cadmium diarsenide (I4122, #98); HSE; calculated VBM–CBM gap 0.93 eV [experimental value: band gap 1.0 eV (tetragonal)]
NH4Ga3F9 (P63mc); r2SCAN, for the best-conducting or the mean polarisation; interband onset energy (interband ε₂ = 1, best-conducting or average polarisation) 8.71 eV; lowest plasmon energy for the most conductive or the average polarisation 2.17 eV
Ag3Ge5P6(100) slab (I-43m, #217); r2SCAN+rVV10; surface energy σ 1.24 J/m²
τ-MnAl (P4/mmm); r²SCAN; volume 13.9 A^3/atom
V6FeSi (Pm-3); r²SCAN; largest atomic magnetic moment 1.51 μB; magnetization 0.00 T; Fermi-level spin polarization magnitude 0.00 %; lowest energy among non-FM spin configurations, referenced to FM -5 meV per magnetic atom
TiVC2 (P-3m1, #164); r²SCAN; heat of formation -0.75 eV atom⁻¹
BaMg2WN4 (P3121, #152); r²SCAN; volume 15.1 A^3/atom
Mg3BeSe4 (I-42m, #121), temperature: 300; r2SCAN+rVV10; κ_L along c at 300 K (r2SCAN-BTE) 16.52 W m⁻¹ K⁻¹; relative increase in κ_ph at T = 300 K with all elements monoisotopic (r²SCAN including dispersion forces) 8.7 %
Cu2BeO2 (I4/mmm), temperature: 300, grain: 20; r2SCAN+U; r2SCAN+U Boltzmann-transport lattice thermal conductivity κ_l along the highest-κ direction at 300 K 28.49 W m⁻¹ K⁻¹; directionally averaged isotopically pure lattice thermal conductivity κ_lat at 300 K from the Boltzmann transport equation with r²SCAN+U 23.06 W m⁻¹ K⁻¹; Γ_4ph/Γ_total of heat-carrying phonons at 300 K (r2SCAN+U, BTE) 12.9 %; mean free path at which the normalized cumulative κ_ph reaches 0.5 at 300 K in r²SCAN+U BTE calculations 77.5 nm; r2SCAN+U phonon thermal conductivity in the a direction at 300 K from Boltzmann transport theory 19.88 W m⁻¹ K⁻¹; κ_lat,b (300 K, BTE, r²SCAN+U) 19.88 W m⁻¹ K⁻¹
HfTa2TeO10(100) slab (I-4m2, #119); r²SCAN; surface energy σ 1.29 J/m²
Li3Ag5Si4P8 (P2, #3), temperature: 300; Boltzmann equation in r2SCAN; avg. lattice thermal conductivity (LTC) at 300 K with the r2SCAN meta-GGA 0.97 W m⁻¹ K⁻¹; κ_lat along the lowest-conductivity axis (T = 300 K, BTE, r²SCAN) 0.88 W m⁻¹ K⁻¹; max/min LTC anisotropy at 300 K (DFT-r2SCAN + BTE) 1.25; mean fractional phonon linewidth at T = 300 K from r²SCAN Boltzmann transport calculations 6.30 %; fractional contribution of intermode tunnelling to κ_ph at T = 300 K from the phonon Boltzmann equation in r2SCAN 27.00 %
YCu2Si2 (I4/mmm, #139); r²SCAN; shear modulus 80 GPa; Young modulus 198 GPa
Nb3VO5 (P-1, #2); r2SCAN+U; volume 12.3 A^3/atom
sphalerite-type cadmium selenide, temperature: 300; HSE; c-axis κ_l at T = 300 K obtained by solving the BTE at the HSE06 level 10.19 W m⁻¹ K⁻¹ [experimental value: CdSe (hexagonal, P63mc): thermal conductivity 6.9 W/(m K) (single crystal, along c)]
TiTa3Al3 (P-6m2); r²SCAN; bulk modulus 166 GPa
Hf2Al5Si (P-4m2, #115); r2SCAN, from the Fermi surface; direction-averaged plasma frequency 3.48 eV
CoBe6B2 (P-62m, #189); r²SCAN; heat of formation 0.18 eV atom⁻¹
Sr3Ag8TiNb3O13(001) slab (P4/nmm, #129); r2SCAN+rVV10; WF 4.71 eV
MgInBr3 (Pnma, #62); HSE; calculated direct band gap 2.88 eV
CaZr2O2N2 (Pnma, #62); rev-vdW-DF2; calculated density 5.23 g/cm3; E_compound − E_competing phases 41 meV/atom
defect chalcopyrite cadmium gallium telluride; DD-RSH-CAM with spin-orbit coupling; calculated DD-RSH-CAM minimum direct gap minus fundamental gap 0.07 eV
Sc2AsSe (P63/mmc, #194); r²SCAN; calculated VBM–CBM gap 0.00 eV
In2BrCl2 (P4/mmm, #123); r2SCAN+rVV10; bulk modulus 32 GPa
La2MgSi2S2 (R-3m), spin-orbit: if heavy; r²SCAN; ρ_ph(300 K) along the best-conducting direction (r2SCAN, SOC-corrected where applicable) 18.51 μΩ-cm; ρ_max/ρ_min over directions (r2SCAN, SOC-corrected where applicable) 53.50; Ziman resistivity ρ_e-ph at T = 77 K (r²SCAN plus SOC correction, if any) 3.35 μΩ-cm; d ln ρ_e-ph/dT at T = 300 K (r2SCAN, SOC-corrected where applicable) 0.404 % per K; electron transport relaxation time τ_tr at 300 K (Drude model, r2SCAN, incl. any SOC correction) 12.2 fs; plasma frequency ω_p (r²SCAN, with any spin-orbit correction) 3.82 eV